First-principles data

Calculations on the reaction Ni(EtCp)2* → Ni(cyclo[C(CHCH3)CHCHCHCH])(EtCp)* + H* on Al/Ni-terminated NiAl(110) with harmonic transition-state theory on RPBE//rev-vdW-DF2 yield a log10 of the reverse rate constant in s⁻¹ at 300 °C, per site at unit coverages of 12.5 and a log10 of the reaction probability per gas-surface collision at 300 °C of -17.9.